Computed values

[HSE06-D3(BJ)//r2SCAN+rVV10] NH2/H-terminated GaN(10-10) (one NH2 per surface Ga, one H per surface N), etch step *Ga + *NH2 + HF(g) → *Ga-F + NH3(g) (HF turning NH2 into NH3; once the site has reacted with 1 HF), simulation cell of 0.99 nm² (remark: the saddle covers only a later part of the step; the saddle may be that of another motion): theoretical gap of the thin slab with its surface states (at the transition state) = 3.48 eV
[HSE06-D3(BJ)//r2SCAN+rVV10] Si(100)-2×1 with the dangling bond of every dimer atom saturated by one Cl, etch step Cl2(g) → Cl (on the site's neighbour Si) + Cl (on the site's own Si), with the surface's Si-Si parted (the first reaction of Cl2 near the Si-Si back bond of (*O)(*Si)(*SiCl)SiCl; O inserted in one of its back bonds), simulation cell of 1.18 nm² (remark: its k-points omit Γ, so the gap may be too wide): theoretical gap of the thin slab with its surface states (before the step) = 2.16 eV, highest occupied level of the slab (before the step, relative to vacuum) = -6.61 eV, lowest unoccupied level of the slab (before the step, relative to vacuum) = -4.45 eV, theoretical gap of the thin slab with its surface states (at the transition state) = 1.71 eV, theoretical gap of the thin slab with its surface states (with the products adsorbed) = 2.12 eV
[HSE06-D3(BJ)//r2SCAN+rVV10] otherwise clean Si(001)-(2×1) surface whose top layer is Ge, reaction C3H7* → H* + C3H6(g) (β-hydride elimination; the group's β H atom goes to a surface Ge atom that is two bonds from its site) at the two atoms of one dimer (Ge-C3H7 and Ge-H), in-plane supercell area of 2.36 nm² (remark: a state with two lone dangling bonds may have a lower, spin-polarized form; its k-points omit Γ, so the gap may be too wide): theoretical gap of the thin slab with its surface states (after the step, with any gaseous product gone) = 1.15 eV, highest occupied level of the slab (after the step, with any gaseous product gone, relative to vacuum) = -5.34 eV, lowest unoccupied level of the slab (after the step, with any gaseous product gone, relative to vacuum) = -4.19 eV
[r2SCAN+rVV10] hydrogen-terminated germanium (111) with one Ge-H bond per top-layer atom, etch step (*Ge)2GeCl2 + HCl(g) → (*Ge)GeCl3 + *GeH (HCl breaking the Ge-Ge back bond; once the site has reacted with 1 HCl), simulation cell of 1.25 nm² (remark: its k-points omit Γ, so the gap may be too wide): theoretical gap of the thin slab with its surface states (before the step) = 1.52 eV, theoretical gap of the thin slab with its surface states (at the transition state) = 0.69 eV, theoretical gap of the thin slab with its surface states (with the products adsorbed) = 1.04 eV